La4Ga2Si3Ge3 in C2
functional: r2SCAN
average DOS within approximately ±0.4 eV of the Fermi level: 0.390 states/eV per atom

MgP$_2$ in Pna2$_1$
functional: r2SCAN
m$_e$*: 0.50 m_e

Zr$_2$PtS$_2$Se$_4$ in P3m1
functional: rVV10+SOC
remark: doubtful: the gap is so narrow that the bands may be crossed or inverted
theoretical minimum vertical band gap: 0.655 eV

Th$_4$N$_4$BrF$_3$ in I4mm
functional: HSE06
theoretical VBM–CBM gap: 3.9 eV